First-principles data

crystal; symmetry; functional; result
Ca₂MoNbO₆; C2/m; r2SCAN+U; "average Bader charge of Ca 1.61 e; average Bader charge of Nb 2.83 e; average Bader charge of Mo 2.00 e; average Bader charge of O -1.34 e"
GeIrK; P4/nmm; r²SCAN; formation enthalpy -0.38 eV per atom
manganese metal (Mn); I4/mmm; r²SCAN; "real part of the dielectric function at 633 nm 3.5; dielectric loss factor ε″ at 633 nm wavelength 8.1"
HgS₄Tl₂U; P2/m; HSE; "computed direct gap E_g^dir 1.25 eV; computed E_gap with SO coupling 0.99 eV; computed SOC-corrected minimum direct gap 0.99 eV"